Calculated properties

formula  symmetry  method  remark  mixing energy relative to InN and InAs in the Fm-3m structure [meV/atom]
In2AsN  P4/mmm, tetragonal  HSE06  doubtful: the cell and its end members may not have kept one structure  499.0